Relaxed structures from a DFT study of B on Ga's site at the Ga core of the perfect 60° dislocation in GaAs (F-43m)

They can include metastable forms and reference structures, such as a clean host or a free molecule. Learned potentials proposed many of the starting structures, and made any amorphous part.

The defect in the dipole's cell (As288BGa287), relaxed in r2SCAN:
576
Lattice="18.9511 -19.7375 -0.8986 22.6495 19.7375 0.508 0 0 16.0337" pbc="T T T"
As 23.039 -3.677 0.006
Ga 18.34 -2.876 -0.005
Ga 25.347 -2.823 0.002
Ga 23.193 -6.149 0.137
As 16.103 -3.751 0.085
As 20.635 -16.863 0.214
Ga 23.017 -16.028 0.209
As 23.186 -13.56 0.237
As 25.606 -10.274 0.229
Ga 20.932 -9.443 0.222
As 20.885 -6.978 0.161
As 27.959 -6.917 0.202
Ga 16.269 -6.191 0.223
As 30.341 -3.431 0.177
Ga 16.113 -16.034 0.275
As 16.275 -13.579 0.331
Ga 25.551 -12.767 0.251
Ga 18.58 -12.738 0.269
As 18.627 -10.28 0.268
Ga 27.952 -9.439 0.268
Ga 30.301 -5.99 0.266
Ga 14.069 -9.474 0.387
As 14.012 -7.054 0.392
Ga 11.643 -3.022 0.417
As 11.136 -0.647 0.384
As 11.784 -10.279 0.515
Ga 32.876 -2.737 0.49
Ga 9.471 -6.375 0.623
As 7.159 -7.058 0.729
As 9.469 -3.992 0.746
As 40.413 -0.436 0.669
As 33.499 -0.315 0.731
Ga 35.906 0.445 0.693
As 36.449 2.871 0.845
Ga 5.166 -2.861 0.88
As 29.81 3.252 0.954
Ga 32.106 4.004 0.967
Ga 34.45 7.057 0.964
As 5.703 -0.444 1.076
Ga 8.13 0.327 1.069
Ga 1.188 0.438 1.052
As 8.819 2.741 1.139
As 32.136 6.384 1.066
As 11.314 6 1.249
Ga 27.578 7.023 1.225
As 27.532 9.453 1.25
Ga 29.809 10.272 1.168
Ga 11.357 3.448 1.265
Ga 13.651 6.921 1.325
As 13.656 9.444 1.273
Ga 16.001 10.271 1.348
Ga 25.332 13.581 1.345
Ga 25.512 3.76 1.372
As 18.407 6.152 1.406
As 25.312 6.196 1.36
Ga 20.713 6.983 1.403
As 20.668 9.444 1.377
Ga 22.973 10.28 1.354
As 23.026 12.736 1.383
As 16.061 12.76 1.353
Ga 18.421 13.557 1.398
As 25.5 16.034 1.423
As 14.448 -0.543 1.544
As 16.259 2.835 1.46
As 23.265 2.873 1.48
Ga 18.563 3.686 1.489
As 18.615 16.022 1.46
Ga 20.99 16.864 1.469
As 21.379 -0.43 1.74
As 28.271 -0.337 1.732
Ga 16.678 0.386 1.664
Ga 23.636 0.435 1.716
Ga 30.225 1.011 1.885
As 19.528 -3.71 2.02
Ga 21.804 -2.871 1.979
As 26.615 -3.638 2.053
Ga 14.934 -2.928 2.072
Ga 28.959 -2.753 2.105
Ga 19.526 -16.025 2.228
Ga 22.037 -12.733 2.242
As 22.094 -10.265 2.229
Ga 24.424 -9.448 2.222
As 17.424 -7.009 2.227
As 24.394 -6.968 2.157
Ga 19.702 -6.165 2.157
Ga 26.72 -6.124 2.179
As 17.186 -16.883 2.267
As 19.706 -13.565 2.266
Ga 15.178 -12.726 2.348
As 29.117 -10.319 2.291
Ga 17.483 -9.456 2.277
As 31.475 -6.887 2.302
As 15.198 -10.291 2.376
Ga 12.87 -6.263 2.415
As 12.75 -3.85 2.401
Ga 10.638 -9.519 2.545
Ga 33.851 -6.119 2.453
As 34.007 -3.633 2.506
As 10.613 -7.121 2.602
Ga 36.442 -2.861 2.57
As 36.949 -0.428 2.693
Ga 39.336 0.421 2.684
Ga 32.501 0.775 2.723
Ga 6.072 -6.214 2.757
Ga 8.459 -3.099 2.793
As 6.157 -3.782 2.857
Ga 35.421 3.8 2.852
As 35.534 6.219 2.947
As 2.262 -0.419 3.05
As 33.114 3.118 2.96
As 9.046 -0.731 3.095
Ga 4.642 0.433 3.078
As 5.197 2.861 3.11
Ga 7.648 3.617 3.139
Ga 28.761 3.905 3.131
Ga 30.997 7.119 3.098
As 7.757 6.11 3.162
As 28.721 6.31 3.239
Ga 10.137 6.888 3.232
As 30.963 9.52 3.153
As 12.671 2.704 3.307
Ga 12.486 10.318 3.255
Ga 26.403 10.28 3.273
As 26.429 12.721 3.326
Ga 13.147 0.233 3.427
As 26.6 2.919 3.413
Ga 14.993 3.635 3.421
As 14.88 6.121 3.353
As 21.885 6.161 3.412
Ga 17.207 6.966 3.397
Ga 24.16 7.009 3.367
As 17.179 9.444 3.361
As 24.113 9.455 3.35
Ga 19.508 10.264 3.382
As 19.569 12.73 3.4
Ga 21.899 13.563 3.397
Ga 24.429 16.884 3.443
As 19.79 2.862 3.51
Ga 22.071 3.707 3.475
As 22.092 16.022 3.462
As 17.906 -0.442 3.715
Ga 20.167 0.414 3.704
Ga 27.052 0.506 3.698
As 24.832 -0.428 3.765
As 23.02 -3.704 4.014
Ga 18.341 -2.877 4.003
Ga 25.326 -2.864 4.014
Ga 23.182 -6.169 4.146
As 16.104 -3.751 4.093
As 20.631 -16.864 4.225
Ga 23.015 -16.029 4.219
As 23.185 -13.561 4.246
As 25.604 -10.275 4.237
Ga 20.926 -9.452 4.23
As 20.875 -6.99 4.169
As 27.956 -6.919 4.209
Ga 16.27 -6.192 4.231
As 30.332 -3.434 4.186
Ga 16.091 -16.035 4.276
As 16.267 -13.581 4.339
Ga 25.55 -12.768 4.26
Ga 18.573 -12.742 4.277
As 18.621 -10.285 4.276
Ga 27.951 -9.44 4.275
Ga 30.297 -5.992 4.274
Ga 14.069 -9.477 4.397
As 14.013 -7.055 4.4
Ga 11.644 -3.017 4.427
As 11.136 -0.643 4.393
As 11.785 -10.285 4.525
Ga 32.857 -2.721 4.494
Ga 9.474 -6.369 4.633
As 7.161 -7.05 4.739
As 40.413 -0.437 4.677
As 33.421 -0.282 4.709
Ga 35.857 0.457 4.692
As 9.47 -3.987 4.756
As 36.417 2.877 4.842
Ga 5.168 -2.862 4.887
Ga 32.121 3.978 5.028
Ga 34.442 7.048 4.976
As 5.704 -0.444 5.083
Ga 8.131 0.327 5.077
Ga 1.188 0.436 5.061
As 8.82 2.74 5.147
As 29.891 3.112 5.146
As 32.129 6.365 5.08
Ga 29.815 10.28 5.18
Ga 11.36 3.449 5.274
As 11.315 6.001 5.258
Ga 13.652 6.921 5.333
Ga 27.565 7.07 5.261
As 13.657 9.444 5.281
As 27.525 9.489 5.273
Ga 25.335 13.575 5.349
Ga 25.452 3.744 5.417
As 18.408 6.152 5.415
As 25.315 6.187 5.365
Ga 20.713 6.981 5.413
As 20.671 9.442 5.385
Ga 16.001 10.272 5.357
Ga 22.975 10.28 5.363
As 23.027 12.736 5.391
As 16.061 12.762 5.361
Ga 18.422 13.558 5.407
As 25.502 16.03 5.429
As 16.264 2.835 5.466
As 23.218 2.86 5.508
Ga 18.57 3.686 5.493
As 18.615 16.023 5.468
Ga 20.99 16.863 5.477
As 14.449 -0.543 5.552
As 21.367 -0.441 5.75
Ga 16.68 0.386 5.672
Ga 23.623 0.42 5.727
As 28.27 -0.362 5.756
As 19.522 -3.716 6.03
Ga 21.797 -2.881 5.989
As 26.603 -3.658 6.064
Ga 14.935 -2.928 6.08
Ga 28.946 -2.773 6.119
Ga 30.25 0.91 6.079
Ga 19.512 -16.026 6.234
As 22.089 -10.271 6.237
Ga 24.42 -9.455 6.231
As 17.421 -7.013 6.236
As 24.387 -6.979 6.166
Ga 19.699 -6.171 6.166
Ga 26.714 -6.139 6.19
As 17.164 -16.881 6.273
As 19.701 -13.568 6.274
Ga 22.033 -12.737 6.25
As 29.116 -10.319 6.299
Ga 17.482 -9.46 6.286
As 31.474 -6.886 6.309
Ga 15.175 -12.729 6.359
As 15.197 -10.294 6.387
Ga 12.871 -6.263 6.423
As 12.751 -3.85 6.41
Ga 33.849 -6.113 6.456
As 34.004 -3.623 6.504
Ga 10.639 -9.519 6.553
As 10.614 -7.121 6.61
Ga 36.44 -2.855 6.575
As 36.931 -0.42 6.684
Ga 39.323 0.423 6.682
Ga 6.074 -6.21 6.768
Ga 8.459 -3.097 6.803
Ga 32.546 0.739 6.807
As 6.157 -3.779 6.867
Ga 35.438 3.792 6.882
As 33.145 3.092 7.008
As 35.532 6.214 6.96
As 9.047 -0.729 7.104
As 2.263 -0.424 7.058
Ga 4.643 0.43 7.087
As 5.198 2.859 7.117
Ga 7.649 3.616 7.146
Ga 30.995 7.118 7.11
Ga 28.761 3.901 7.205
As 7.757 6.11 7.169
As 28.72 6.307 7.249
Ga 10.137 6.888 7.24
As 30.964 9.519 7.162
As 12.674 2.705 7.316
Ga 12.486 10.319 7.263
Ga 26.396 10.299 7.296
As 26.427 12.734 7.341
Ga 13.149 0.233 7.436
As 26.598 2.908 7.427
Ga 14.999 3.635 7.43
As 14.881 6.121 7.362
As 21.886 6.158 7.422
Ga 17.208 6.965 7.406
Ga 24.164 7.005 7.373
As 17.18 9.443 7.369
As 24.114 9.454 7.36
Ga 19.51 10.262 7.39
As 19.571 12.729 7.407
Ga 21.901 13.563 7.405
As 19.774 2.856 7.528
Ga 22.048 3.702 7.501
As 22.093 16.02 7.47
Ga 24.432 16.877 7.452
As 17.903 -0.446 7.725
Ga 20.164 0.409 7.716
Ga 27.037 0.489 7.709
As 24.818 -0.438 7.775
As 23.015 -3.712 8.024
Ga 18.338 -2.88 8.013
Ga 25.319 -2.874 8.024
As 16.102 -3.754 8.102
As 20.631 -16.865 8.226
Ga 23.015 -16.03 8.223
As 25.604 -10.277 8.246
Ga 20.924 -9.455 8.24
As 20.872 -6.994 8.179
As 27.956 -6.923 8.219
Ga 16.268 -6.194 8.241
Ga 23.179 -6.175 8.155
As 30.335 -3.438 8.196
Ga 16.089 -16.037 8.298
As 16.265 -13.583 8.349
As 23.184 -13.562 8.253
Ga 25.55 -12.769 8.268
Ga 18.572 -12.744 8.286
As 18.619 -10.288 8.286
Ga 27.951 -9.443 8.284
Ga 30.298 -5.994 8.283
Ga 14.067 -9.479 8.407
As 14.012 -7.057 8.409
Ga 11.645 -3.017 8.436
As 11.138 -0.642 8.402
As 11.783 -10.287 8.534
Ga 32.87 -2.736 8.509
Ga 9.474 -6.37 8.642
As 7.161 -7.051 8.748
As 40.406 -0.435 8.677
Ga 35.894 0.45 8.715
As 9.471 -3.988 8.764
As 33.485 -0.312 8.761
Ga 5.167 -2.863 8.897
As 36.416 2.875 8.879
Ga 34.437 7.045 8.986
As 5.704 -0.445 9.093
Ga 8.132 0.327 9.086
Ga 1.184 0.436 9.064
Ga 32.115 3.97 9.056
As 32.125 6.359 9.092
As 8.82 2.74 9.156
As 29.876 3.128 9.241
Ga 29.814 10.28 9.189
Ga 11.359 3.448 9.281
As 11.314 6.001 9.266
Ga 13.651 6.921 9.341
Ga 27.564 7.067 9.271
As 13.656 9.444 9.289
As 27.525 9.486 9.285
Ga 25.457 3.741 9.428
As 18.409 6.151 9.424
As 25.315 6.185 9.373
Ga 20.715 6.979 9.422
As 20.671 9.441 9.395
Ga 16 10.274 9.362
Ga 22.975 10.28 9.372
As 23.027 12.735 9.4
As 16.06 12.764 9.365
Ga 18.421 13.56 9.412
Ga 25.335 13.573 9.368
As 25.502 16.028 9.443
As 16.265 2.835 9.481
As 23.222 2.858 9.523
Ga 18.571 3.685 9.513
As 18.614 16.025 9.471
Ga 20.989 16.864 9.483
As 14.449 -0.544 9.562
Ga 16.679 0.385 9.682
Ga 23.625 0.418 9.742
As 21.368 -0.442 9.762
As 28.265 -0.37 9.762
As 19.521 -3.717 10.039
Ga 21.796 -2.882 9.999
As 26.601 -3.663 10.072
Ga 14.934 -2.929 10.089
Ga 28.944 -2.778 10.125
Ga 30.254 0.891 10.055
Ga 19.526 -16.026 10.24
As 22.09 -10.271 10.246
Ga 24.42 -9.456 10.24
As 17.419 -7.015 10.246
As 24.387 -6.98 10.175
Ga 19.698 -6.172 10.175
Ga 26.713 -6.142 10.198
As 17.187 -16.885 10.277
As 19.705 -13.567 10.281
Ga 22.035 -12.737 10.258
As 29.116 -10.32 10.308
Ga 17.479 -9.462 10.295
As 31.474 -6.889 10.319
Ga 15.172 -12.733 10.368
As 15.193 -10.297 10.397
Ga 12.87 -6.264 10.432
As 12.751 -3.851 10.418
Ga 33.851 -6.122 10.468
As 34.01 -3.637 10.519
Ga 10.637 -9.52 10.562
As 10.613 -7.122 10.619
Ga 36.446 -2.863 10.585
As 36.955 -0.431 10.706
Ga 39.34 0.418 10.697
Ga 6.072 -6.215 10.778
Ga 8.458 -3.1 10.812
Ga 32.541 0.729 10.815
As 6.155 -3.783 10.876
Ga 35.4 3.789 10.913
As 35.527 6.21 10.97
As 9.045 -0.732 11.113
As 2.261 -0.42 11.063
Ga 4.641 0.432 11.093
As 5.196 2.861 11.124
As 33.093 3.093 11.062
Ga 30.992 7.119 11.12
Ga 7.648 3.617 11.154
As 7.756 6.11 11.178
Ga 10.137 6.888 11.249
As 30.963 9.519 11.172
As 12.67 2.703 11.325
Ga 28.767 3.908 11.329
As 28.717 6.312 11.265
Ga 12.486 10.317 11.272
Ga 26.405 10.273 11.32
Ga 13.146 0.231 11.444
As 26.601 2.914 11.444
Ga 14.992 3.634 11.439
As 14.879 6.121 11.37
As 21.887 6.158 11.432
Ga 17.207 6.966 11.413
Ga 24.162 7.009 11.379
As 17.178 9.444 11.376
As 24.113 9.455 11.369
Ga 19.508 10.264 11.397
As 19.569 12.73 11.413
As 26.43 12.717 11.358
Ga 21.898 13.564 11.413
As 19.794 2.861 11.546
Ga 22.077 3.704 11.527
As 22.092 16.022 11.477
Ga 24.429 16.883 11.459
As 17.905 -0.444 11.734
Ga 20.166 0.412 11.726
Ga 27.052 0.501 11.723
As 24.833 -0.433 11.787
As 23.019 -3.707 12.033
Ga 18.34 -2.878 12.022
Ga 25.324 -2.869 12.032
As 16.103 -3.753 12.112
As 20.636 -16.863 12.237
Ga 23.018 -16.028 12.233
Ga 20.926 -9.452 12.248
As 20.875 -6.991 12.187
As 27.956 -6.92 12.228
Ga 23.181 -6.17 12.163
As 30.336 -3.439 12.202
Ga 16.113 -16.036 12.294
As 23.185 -13.56 12.262
Ga 25.55 -12.768 12.277
Ga 18.577 -12.742 12.293
As 18.622 -10.286 12.294
As 25.605 -10.275 12.255
Ga 27.951 -9.441 12.294
Ga 16.268 -6.194 12.25
Ga 30.298 -5.994 12.292
As 16.272 -13.581 12.356
Ga 14.066 -9.479 12.417
As 14.011 -7.058 12.418
Ga 11.643 -3.021 12.444
As 11.136 -0.646 12.411
As 11.78 -10.287 12.545
Ga 32.869 -2.742 12.517
Ga 9.471 -6.374 12.651
As 40.419 -0.438 12.69
Ga 35.896 0.443 12.723
As 7.159 -7.057 12.758
As 9.469 -3.991 12.774
As 33.483 -0.32 12.766
Ga 5.166 -2.861 12.905
As 36.45 2.866 12.867
Ga 34.442 7.047 12.996
As 5.701 -0.443 13.1
Ga 8.129 0.327 13.094
Ga 1.191 0.438 13.075
Ga 32.045 3.991 13.117
As 32.126 6.373 13.104
As 8.818 2.74 13.164
Ga 29.809 10.274 13.2
Ga 11.357 3.448 13.29
As 11.314 6 13.274
Ga 13.651 6.921 13.35
Ga 27.582 7.014 13.317
As 13.656 9.443 13.298
As 27.535 9.447 13.315
As 18.407 6.152 13.432
As 25.312 6.194 13.379
Ga 20.713 6.982 13.429
As 20.668 9.444 13.402
Ga 16.001 10.271 13.372
Ga 22.972 10.281 13.38
As 23.025 12.737 13.408
As 16.062 12.759 13.377
Ga 18.422 13.556 13.422
Ga 25.332 13.58 13.37
As 25.5 16.033 13.448
As 16.259 2.833 13.486
As 29.743 3.281 13.504
Ga 18.563 3.685 13.515
Ga 25.516 3.76 13.471
As 18.617 16.02 13.483
Ga 20.992 16.862 13.492
As 14.446 -0.548 13.57
As 23.271 2.873 13.554
Ga 16.676 0.383 13.69
Ga 23.633 0.433 13.749
As 21.376 -0.431 13.769
As 28.304 -0.345 13.772
As 19.528 -3.71 14.048
Ga 21.803 -2.871 14.007
As 26.614 -3.645 14.08
Ga 14.93 -2.935 14.098
Ga 28.958 -2.76 14.133
Ga 24.423 -9.449 14.249
As 24.392 -6.97 14.184
Ga 19.703 -6.165 14.183
Ga 26.718 -6.128 14.208
Ga 30.227 0.991 14.173
As 17.188 -16.882 14.288
Ga 19.527 -16.024 14.251
As 19.706 -13.565 14.29
Ga 22.037 -12.733 14.267
As 22.093 -10.266 14.254
As 29.117 -10.319 14.317
Ga 17.485 -9.456 14.303
As 17.425 -7.01 14.254
As 31.475 -6.887 14.328
Ga 15.183 -12.725 14.375
As 15.201 -10.291 14.404
Ga 12.859 -6.277 14.44
As 12.746 -3.861 14.426
Ga 33.853 -6.123 14.477
As 34.012 -3.638 14.527
Ga 10.611 -9.549 14.57
As 10.6 -7.145 14.626
Ga 36.448 -2.863 14.594
As 36.963 -0.432 14.711
Ga 39.344 0.421 14.703
Ga 6.072 -6.211 14.785
Ga 8.458 -3.098 14.819
Ga 32.552 0.73 14.81
As 6.155 -3.78 14.883
Ga 35.466 3.795 14.89
As 33.182 3.082 15.013
As 35.541 6.216 14.975
As 9.045 -0.731 15.121
As 2.262 -0.419 15.075
Ga 4.642 0.433 15.104
As 5.197 2.861 15.134
Ga 30.939 7.056 15.128
Ga 7.648 3.617 15.163
As 7.757 6.11 15.187
As 30.931 9.47 15.179
As 12.669 2.703 15.333
B 28.748 3.955 15.284
As 28.704 6.065 15.282
Ga 10.137 6.888 15.258
Ga 12.486 10.318 15.281
Ga 26.398 10.295 15.312
As 26.857 3.058 15.434
Ga 14.992 3.634 15.446
As 14.879 6.121 15.378
As 21.885 6.161 15.438
Ga 17.207 6.965 15.422
Ga 24.163 7.009 15.389
As 17.178 9.443 15.386
As 24.112 9.457 15.376
Ga 19.507 10.264 15.406
As 19.569 12.729 15.424
As 26.426 12.731 15.358
Ga 21.898 13.564 15.422
Ga 13.146 0.231 15.453
As 19.778 2.86 15.544
Ga 22.053 3.706 15.518
As 22.092 16.022 15.488
Ga 24.429 16.884 15.468
As 17.905 -0.443 15.741
Ga 20.166 0.414 15.731
Ga 27.092 0.58 15.713
As 24.867 -0.368 15.785
